First-principles data

Crystal, Symmetry, Method, Result
α-BeCl2, Ibam, r2SCAN+rVV10, hole effective mass along a 2.5 m0; mh* along c 2.6 m0; hole effective mass along the b axis 30 m0
tetragonal LiFeF6, "P42nm, no. 102", r2SCAN+U, average Li Bader charge 0.93 e; average Fe Bader charge 2.32 e; average F Bader charge -0.54 e
orthorhombic Sr2MgAl2, "Immm, no. 71", r2SCAN meta-GGA, density of states at the Fermi level 0.56 per eV per atom
orthorhombic Pb2MnWO6, "Pnma, no. 62", r2SCAN+U, hole effective mass along the b axis 3.1 m0; mh* along c 11 m0; hole effective mass along a 35 m0